Calculated properties

Formula  Symmetry  System  Method  Remark  Result
*HCOOH → *COOH + *H on Ru(0001) predosed with oxygen to 5.9 atoms nm⁻²  -  slab area 1.02 × 10⁻¹⁴ cm² per cell  r2SCAN+rVV10//rev-vdW-DF2  the same calculation in rev-vdW-DF2 missed its lab check on clean surfaces' barriers; the barrier may be too high, as the path starts above the reactants' lowest state; any barrier to entering the layer is left out  energy of the transition state relative to the gas-phase reactant -0.43 eV
amorphous GaZnO_x (Ga/Zn = 2/1)  -  O atom (bonded to 3 Ga; 3.99 Å from the defect) at interstitial H (charge +1; as a hydroxyl; nearest metals Zn at 2.3 Å, Ga at 2.4 Å, Zn at 2.8 Å, Ga at 3.0 Å and Ga at 3.1 Å)  HSE06 on r2SCAN geometries  such values missed their lab check; a learned potential made the glass  quadrupole coupling C_Q of ¹⁷O 5.23 MHz
magnesium monoxide  Fm3̄m, No. 225  substitutional Pb on the Mg site, charge +2, defect conc. 1E20 cm-3, w/o free-carrier scattering  PBEsol (partly with r2SCAN force constants) + T-matrix and Boltzmann transport  the same calculation in r2SCAN missed its lab check on dopants that give free carriers; the defect's scattering is probably a little low  mean phonon-defect scattering rate from the force-constant change alone (2 THz) 0.13 ns⁻¹; mean phonon-defect scattering rate from the force-constant change alone (3 THz) 0.85 ns⁻¹; mean phonon-defect scattering rate from the force-constant change alone (4 THz) 2.7 ns⁻¹; mean phonon-defect scattering rate from the force-constant change alone (6 THz) 14 ns⁻¹; mean phonon-defect scattering rate from the force-constant change alone (8 THz) 86 ns⁻¹; mean phonon-defect scattering rate from the force-constant change alone (12 THz) 220 ns⁻¹
beta-trisilicon tetranitride  -  pair made of substitutional P on the Si site and substitutional Ti on the Si site, most stable configuration of each charge state  DD-r2SCAN  not checked against measurements  relaxation volume (charge -2, Fermi level at the valence band top) 11.3 Å³; relaxation volume (charge -2, Fermi level at the conduction band bottom) 6.8 Å³
monoclinic gallium sesquioxide  -  pair made of substitutional Be on the Ga site and substitutional Ti on the Ga site, charge +1, spin 1/2, on the Ga site with 4 O at a mean 1.84 Å and the Ga site with 6 O at a mean 2.00 Å, about Cs symmetry, nucleus: O with 1 Be at 1.59 Å and 2 Ga at 1.83 to 1.94 Å, 2.68 Å from the atom with the most spin, mean of 2 alike  r2SCAN on HSE06 geometries  -  quadrupole coupling eQVzz/h of ¹⁷O 4.98 MHz; net spin on the atom (in its Voronoi cell) 0.046 electrons
hydroxylated monoclinic HfO2(-111), with 2.3 terminal OH and 2.3 bridging OH per nm²  -  band of the Hf-O stretch of OH bonded to Hf (mixed with the torsion of OH bonded to Hf; 3 modes per cell) at the reacting site before the step O-H* + HfI4 → O-HfI3* + HI, 1.3 nm² cell  r2SCAN+rVV10  -  mean length of the stretching bonds 2.037 Å; Cartesian force constant between the bond's two atoms (along the bond) 12.6 eV/Å²
tetragonal (P42/nmc) HfO₂:Al,H with Al at a cation-site fraction of 3.12% and H at an anion-site fraction of 1.56%  -  fully relaxed, single Hf₃₁AlO₆₃H SQS  HSE06 on r2SCAN+rVV10 geometries  the same calculation in r2SCAN+rVV10 missed its lab check; the tetragonal cell is distorted, and is tetragonal only on average  energy relative to the polar Pca21 phase 48.2 meV per formula unit
uncovered (110) face of tantalum  -  reacted N2O (split into N2 (on Ta) and O (on Ta)), at a coverage of 0.81/nm²  r2SCAN on r2SCAN+rVV10 geometries  other products may be lower  work function with the adsorbate 4.56 eV
3C-carborundum  F4̄3m, No. 216  interstitial Co atom, charge state -1, free-carrier scattering neglected  PBEsol (partly with r2SCAN force constants) + T-matrix and Boltzmann transport  the same calculation in r2SCAN missed its lab check on dopants that give free carriers; the defect's scattering is probably a little low; may not be converged in the phonon mesh  threshold defect concentration (lowering the lattice thermal conductivity at 300 K by 10%) 2.9e+18 cm⁻³; threshold defect concentration (lowering the lattice thermal conductivity at 300 K by 50%) 6.5e+19 cm⁻³
perovskite SrZrO3 with 2 Na for Sr and 1 O vacancy in 8 formula units  -  lowest arrangement found, stress-free, space group Pm  r2SCAN+rVV10  not checked against measurements  mean bond length of Sr 2.660 Å; shortest bond of Sr 2.441 Å; effective coordination number of Sr 7.8; largest displacement of Sr from its ideal site 0.27 Å; mean bond length of Na 2.501 Å; shortest bond of Na 2.392 Å
(101) surface of α-cristobalite SiO₂ with 4.9 Q³ silanols per nm²  -  reaction Sn-O-H* + SiH3(NiPr2) → Sn-O-SiH3* + HNiPr2 (next cycle's ligand exchange; following O-H* + SnCl4 → O-SnCl3* + HCl and then O-SnCl3* + H2O → O-SnCl2(OH)* + HCl and then O-SnCl2(OH)* + H2O → O-SnCl(OH)2* + HCl and then O-SnCl(OH)2* + H2O → O-Sn(OH)3* + HCl; the grafted Sn is bonded to one O and one OH of the surface), simulation box cross-sectional area: 1.63 nm2  r2SCAN+rVV10  other bonds change too; the starting surface has a lower form  zero-point correction to the reaction energy (from the separated reactants to the separated products) 0.04 eV
clean InP(110) surface  -  surface In atom (bonded to 3 P, and to I of the adsorbate; 0.2 Å below the adsorbate-free surface's top heavy atom; one of 2 alike) beside reacted SiH2I2 (split into H2ISi (on In and P) and I (on In)), at a coverage of 0.68/nm²  r2SCAN on r2SCAN+rVV10 geometries  other products may be lower  Bader charge of In (ground state) 0.97 e; Bader charge of In (with the core hole, counting its charge) 1.12 e; range of the initial-state In 3d5/2 shifts over the like atoms (highest less lowest) 0.09 eV
bare anatase TiO2(101)  -  ordered monolayer of the carboxylic acid C8H8O2 (R-COOH → RCOO* + H*, R = benzyl, H* on a surface anion), 5.17 molecules per nm², 2 per cell  optB88-vdW on rev-vdW-DF2 geometries  this kind of calculation missed its lab check; such changes were mostly too negative  change in work function on coating (the step in the vacuum level, with no band bending) -0.80 eV
single W adatom on the Mo_0.75Au_0.25 top layer of Mo(110)  -  -  RPBE  not checked against measurements; the adatom is metastable, as it's lower once it enters or rearranges the surface; the added element's arrangement is assumed  hopping diffusion barrier in the easiest direction 1.310 eV; barrier for exchange with a surface atom 0.817 eV
diamond-cubic germanium  -  pair made of S on a lattice site and Sn on a lattice site, most stable configuration of each charge state  r2SCAN meta-GGA  -  lowest principal value of the elastic dipole (positive if it expands the crystal) (charge +2, Fermi level at the valence band top) 5.9 eV; middle principal value of the elastic dipole (positive if it expands the crystal) (charge +2, Fermi level at the valence band top) 7.1 eV; highest principal value of the elastic dipole (positive if it expands the crystal) (charge +2, Fermi level at the valence band top) 7.1 eV
iridium monosilicide  Pnma, No. 62  substitutional Ag on the Si site, element-rich limits at μi = μi(pure element) or where a vacancy formation energy reaches zero, other compounds neglected  r2SCAN meta-GGA  not checked against measurements  solution energy (Ir-rich, Ag from bulk Ag) 2.15 eV; solution energy (Si-rich, Ag from bulk Ag) 3.61 eV
titanium monoaluminide  P4/mmm, No. 123  L10, [001] uniaxial tension superposed on 2 GPa hydrostatic tension, other stresses relaxed, stress and strain zeroed at the hydrostatic state  RPBE  past the first instability in r2SCAN  true tensile stress (at 20% tensile strain) 19.2 GPa; true tensile stress (at 22.5% tensile strain) 20.9 GPa; true tensile stress (at 25% tensile strain) 22.2 GPa; true tensile stress (at 27.5% tensile strain) 23.1 GPa; true tensile stress (at 30% tensile strain) 23.8 GPa; true tensile stress (at 32.5% tensile strain) 24.2 GPa
clean Pt(111) single-crystal surface  -  ordered monolayer of the thiol C7H8S (R-SH → RS* + ½ H2, R = benzyl)  rev-vdW-DF2  this kind of calculation missed its lab check  packing density with the lowest energy per molecule (out of 3.75, 4.28 and 5) 3.75 molecules/nm²
the aqueous cleavage of the Si-N bond of Si(NHSiH3)2(OH)-NHSiH3 (a cluster model of silicon nitride) by F⁻ with NH4⁺  -  3 further explicit waters, etchant at 1 mol/L, its parts already together, associative path  ωB97M-V/SMD//B3LYP-D4  this method missed its lab check  electronic energy of the first transition state relative to the separated reactants (Si-F forms) -30.4 kJ/mol; electronic energy of the first intermediate relative to the separated reactants (adduct) -52.2 kJ/mol; electronic energy of the second transition state relative to the separated reactants (H transfer) -21.0 kJ/mol; electronic energy of the second intermediate relative to the separated reactants (adduct) -47.6 kJ/mol; electronic energy of the third transition state relative to the separated reactants (Si-N breaks) -31.2 kJ/mol
gaseous SiHI2NHN(CH3)2  -  -  ωB97X-D3(BJ)  -  dipole moment 3.09 D
the reaction Co(iPr-dad)* → Co(CH3CH(CH3)NCHCNCH(CH3)CH3)* + H* on Co/Si-terminated CoSi2(110)  -  iPr-dad: 1,4-diisopropyl-1,4-diazabutadiene  optB88-vdW//rev-vdW-DF2  the same calculation in rev-vdW-DF2 missed its lab check; the barrier may be too low, as DFT didn't follow the whole path; the barrier may be far too high, as the path may not begin at the reactant's lowest pose  activation barrier from the adsorbed reactant 0.88 eV
Ge₄SeS₃  P1̄, No. 2  substitutional Rh on the Ge site, chemically ordered alloy, 2i lattice site, coordination shell of 2 S and 1 Se with mean radius 2.48 Å  HSE06 hybrid DFT  -  distance from the Rh atom to its nearest neighbour, S (charge +1) 2.37 Å; displacement of the Rh atom from the lattice site (charge +1) 0.87 Å; distance from the Rh atom to its nearest neighbour, S (charge 0) 2.36 Å; displacement of the Rh atom from the lattice site (charge 0) 0.85 Å; distance from the Rh atom to its nearest neighbour, S (charge -1) 2.34 Å; displacement of the Rh atom from the lattice site (charge -1) 0.93 Å
the aqueous conversion of [Fe(C2H3O2)(OH)(H2O)4] (octahedral, quintet, ligand bound by 1 carboxyl O) to [Fe(C2H3O2)(OH)(H2O)2] (trigonal bipyramidal, quintet, ligand bound by 2 carboxyl O)  -  balanced by liquid water; ligand, in any protonation state: acetate  LC-ωPBE-D3(BJ)/SMD//B3LYP-D4 with no outer waters  not checked against measurements  standard Gibbs energy change at 25 °C -16.1 kJ/mol
amorphous multicomponent oxide with In, Ga and Zn cations in a mole ratio of 5:1:6  -  O atom (neighbours Zn at 1.98 Å (which has 5 O), Zn at 2.02 Å (4 O), In at 2.20 Å (6 O), In at 2.33 Å (5 O)), defect-free, melt-quenched sample 5, broadened by 1 eV, energy scale aligned to the experimental peak of ZnO  r2SCAN with a full core hole  not checked against measurements; a learned potential made the glass  peak cross-section of the O K-edge absorption (1st of 3 peaks) 1.29 Mb; peak cross-section of the O K-edge absorption (2nd of 3 peaks) 0.82 Mb; peak cross-section of the O K-edge absorption (3rd of 3 peaks) 0.41 Mb